Computed values

crystal; space group; case; method; remark; surface energy σ [J/m^2]; observed
SrSnS2; Cm; (010) surface, 8.8 Å film; HSE06 hybrid DFT; -; 0.25; -
Au4Cu; I4/mmm; (101) surface, 11.3 Å film; DFT (PBEsol); -; 1.34; Cu0.2Au0.8 (alloy): mean surface energy 1.14 J/m² (1123 K)
hcp Ca; -; (0001) surface, 9.6 Å thin film; PET-OMAD-S (machine-learned potential); -; 0.41; -
Ni2Ta3; I4/mmm, tetragonal; (110) surface, 6.7 Å thin film; DFT (PBEsol); -; 2.67; -
Al5Cu2CoRh2; Amm2, orthorhombic; (010) surface, 8.3 Å thin film; HSE06 hybrid DFT; doubtful: it includes the strain energy of another functional's geometry; 1.52; -
Ta3Pd; Cmmm; (100) surface, 10.3 Å film; r2SCAN+SOC; doubtful: it includes the strain energy of another functional's geometry; 2.75; -
Zn2SeTe; I-42d; (110) surface, 14.5 Å film; DFT (PBEsol); -; 0.37; -
ZnCdMg2O4; P3m1, trigonal; (11-20) surface, 8.3 Å thin film; DFT (PBEsol); -; 1.06; -